Simulation summary

| formula | case | functional | remark | dissociation energy D_0 [eV] |
|---|---|---|---|---|
| gas-phase dissociation Cu(allyl)⁻ → Cu⁻ + allyl | - | ωB97M-V//ωB97X-D3(BJ) | not checked against measurements | 1.29 |
| gas-phase dissociation ScH(iPr)2⁺ → ScH(iPr)⁺ + iPr | - | ωB97M-V//ωB97X-D3(BJ) | not checked against measurements | 1.25 |
| gas-phase dissociation SiF3(hmds)⁻ → SiF2(hmds) + F⁻ | hmds: bis(trimethylsilyl)amido | ωB97M-V//ωB97X-D3(BJ) | not checked against measurements; the ion is at best metastable; a dipole-bound anion wouldn't show in this basis | 2.95 |
| gas-phase dissociation V(tBu)Cl3⁺ (rearranged) → V(tBu)Cl2⁺ + Cl | - | ωB97M-V//ωB97X-D3(BJ) | not checked against measurements | 3.30 |
| gas-phase dissociation V(NMe2)2⁺ → V(NMe2) + NMe2⁺ (rearranged) | - | ωB97M-V//ωB97X-D3(BJ) | not checked against measurements | 2.83 |
| gas-phase dissociation SePh2⁺ → SePh + Ph⁺ | - | ωB97M-V//ωB97X-D3(BJ) | not checked against measurements | 3.56 |
| gas-phase dissociation W(O)Et4⁻ → WEt4⁻ (rearranged) + O | - | ωB97M-V//ωB97X-D3(BJ) | not checked against measurements | 8.15 |
| the gas-phase dissociation Hf(NMe2)3(NSi2H6)⁻ → Hf(NMe2)2(NSi2H6)⁻ + NMe2 | - | ωB97M-V//ωB97X-D3(BJ) | not checked against measurements; the ion is at best metastable | 3.28 |
| gas-phase dissociation YCp2(SH)⁺ → YCp2 + SH⁺ | - | ωB97M-V//ωB97X-D3(BJ) | not checked against measurements | 6.73 |
| gas-phase dissociation In(NH2)(NHtBu)2⁻ → In(NH2)(NHtBu)⁻ + NHtBu | - | ωB97M-V//ωB97X-D3(BJ) | not checked against measurements | 1.56 |
| gas-phase dissociation ScH(NMe2)2⁺ → Sc(NMe2)2⁺ + H | - | ωB97M-V//ωB97X-D3(BJ) | not checked against measurements | 1.11 |
| the gas-phase dissociation PCl2(NiPr2)⁺ → PCl2 + NiPr2⁺ (rearranged) | - | ωB97M-V//ωB97X-D3(BJ) | not checked against measurements; the ion is at best metastable | -0.68 |
| gas-phase dissociation GaMe2(iPr-amd)⁺ → GaMe2 + iPr-amd⁺ (rearranged) | iPr-amd: N,N'-diisopropylacetamidinato | ωB97M-V//ωB97X-D3(BJ) | not checked against measurements | 2.55 |
| the gas-phase dissociation Mo(CO)(NH3)⁻ → Mo(NH3)⁻ (as loosely held pieces) + CO | - | ωB97M-V//ωB97X-D3(BJ) | not checked against measurements; spin-contaminated | 1.14 |
| the gas-phase dissociation NbCl4(NHtBu)⁻ → NbCl3(NHtBu)⁻ + Cl | - | ωB97M-V//ωB97X-D3(BJ) | not checked against measurements | 3.98 |
| gas-phase dissociation Y(OH)(OEt)2⁺ → Y(OEt)2⁺ + OH | - | ωB97M-V//ωB97X-D3(BJ) | not checked against measurements | 2.06 |